- AlGaTeS (space group P3m1), -2.4% (0001) biaxial strain: PBEsol on HSE06 bands + spin-orbit coupling (remark: doubtful) μp at 300 K (isotropic average) 216.4 cm2/V·s, 300 K average hole mobility in the plane of the applied strain 324.4 cm2/V·s, p-type carrier mobility at 300 K, perpendicular to the plane of applied strain 0.343 cm2/V·s
- Ge2Si (space group I41/amd), +1% (110) biaxial strain: PBEsol on HSE06 bands + spin-orbit coupling μp at 300 K (isotropic average) 7298 cm2/V·s, 300 K average hole mobility in the plane of the applied strain 5954 cm2/V·s